Computed values

crystal  symmetry  functional  result
Cs₂Pt₃NpS₆  Fmmm, #69  r2SCAN+rVV10  hole mass (along a) 2.3 m_e; hole mass (along c) 3.4 m_e
LiSr₂InB₄O₁₀  P2₁/c, #14  r2SCAN  hole mass (along b) 7.7 m_e; hole mass (along c) 36 m_e
C₁₅H₁₅FN₂O₃  P1̄, #2  r2SCAN+rVV10  hole mass (along a) 3.3 m_e; hole mass (at 18° from [110]) 30 m_e
Ba₃V₄O₁₃  C2/c, #15  r2SCAN  hole mass (at 2° from c) 2.8 m_e; hole mass (at 2° from the normal to the bc plane) 28 m_e
C₉H₈N₂O₆  P1̄, #2  r2SCAN+rVV10  hole mass (at 10° from c) 4.3 m_e; hole mass (at 14° from [110]) 7.4 m_e
Ba₇Pd(BO₃)₆  R3̄, #148  r2SCAN  hole mass (in the ab plane) 11 m_e; hole mass (along c) 6.6 m_e
C₉H₁₀AgNO₃  P2₁, #4  r2SCAN+rVV10  hole mass (along b) 1.9 m_e; hole mass (at 19° from a) 2.0 m_e; hole mass (at 19° from the normal to the ab plane) 4.1 m_e
CaPtF₅  C2/c, #15  r2SCAN  hole mass (along c) 0.44 m_e; hole mass (along b) 8.1 m_e
NaCeMoO4  Imma  r2SCAN+U  hole mass (along c) 4.1 m_e; hole mass (along b) 6.3 m_e; hole mass (along a) 9.8 m_e
CdInAsS  R3m  r2SCAN+rVV10  hole mass (in the ab plane) 0.32 m_e; hole mass (along c) 2.4 m_e
C13H14BrNO3S  P-1  r2SCAN+rVV10  hole mass (at 29° from the normal to the ac plane) 3.1 m_e; hole mass (at 6° from [11−1]) 6.6 m_e; hole mass (at 17° from the normal to the bc plane) 49 m_e
ordered Ba₂AsI₀.₅Br₀.₅  P2/m, #10  r2SCAN+rVV10  hole mass (along b) 1.7 m_e; hole mass (at 3° from the normal to the bc plane) 5.9 m_e; hole mass (at 3° from c) 12 m_e
Ho₃PON₄  I4/mcm, #140  r2SCAN  hole mass (in the ab plane) 1.3 m_e; hole mass (along c) 0.46 m_e
LiB6C  Amm2  r2SCAN  hole mass (along c) 0.35 m_e; hole mass (along a) 0.48 m_e; hole mass (along b) 1.6 m_e
BaCoOsO₆  P312, #149  r2SCAN+U  hole mass (in the ab plane) 11 m_e; hole mass (along c) 14 m_e
BaZn(SeO₃)₂  P2₁/c, #14  r2SCAN  hole mass (at 15° from [101]) 3.0 m_e; hole mass (at 13° from [10−1]) 14 m_e; hole mass (along b) 17 m_e
Rb₃Tm₂SbTe₆  C2/m, #12  r2SCAN+rVV10  hole mass (along a) 0.75 m_e; hole mass (along b) 0.76 m_e; hole mass (normal to the ab plane) 14 m_e
C₁₆H₁₁MnN₄O₃  P1̄, #2  r2SCAN+rVV10  hole mass (at 16° from b) 11 m_e; hole mass (at 19° from the normal to the bc plane) 23 m_e
LiMgCrO₄  Cmcm, #63  r2SCAN+U  hole mass (along b) 10 m_e; hole mass (along a) 24 m_e; hole mass (along c) 31 m_e
BaCr2AsO10  P-1  r2SCAN  hole mass (at 15° from [011]) 17 m_e; hole mass (at 6° from [01−1]) 41 m_e
LaHP₂O₇·3H₂O  Aea2, #41  r2SCAN+rVV10  hole mass (along c) 1.7 m_e; hole mass (along a) 2.0 m_e
Li3FeRhO5  P-1  r2SCAN+U  hole mass (at 23° from the normal to the ac plane) 8.1 m_e; hole mass (at 21° from [1−11]) 14 m_e; hole mass (at 16° from [10−1]) 36 m_e
RbEuI₃  Cmcm, #63  r2SCAN+rVV10  hole mass (along a) 25 m_e; hole mass (along c) 26 m_e
MgCdMnTe3  P3m1  r2SCAN+rVV10  hole mass (in the ab plane) 0.61 m_e; hole mass (along c) 4.6 m_e